r2SCAN run on Nb3CN2 in Immm, (001) slab, thickness t = 18.8 Å finished: average nearest-neighbour interatomic distance = 2.148 Å, distance between the top and bottom atomic planes of the slab = 17.32 Å, smallest interatomic separation = 2.052 Å
r2SCAN+D3(BJ) run on Mg4CuZn in I422, (100) slab, thickness t = 9.8 Å finished: work function Φ = 3.6 eV
PBEsol run on GdCuO3 in Pnma finished: a-axis lattice constant = 6.236 Å, length of lattice vector b = 6.997 Å, c-axis length = 5.225 Å, mass density = 7.830 g/cm3, average nearest-neighbour interatomic distance = 1.945 Å, smallest interatomic separation = 1.842 Å
N12 run on FrNa2SbS4 in I-42m, neutral point defect V(Na), 32-site supercell, all Δμ = 0 relative to the elemental phases (remark: doubtful: it includes the strain energy of another functional's geometry) finished: ΔE_f = 3.2 eV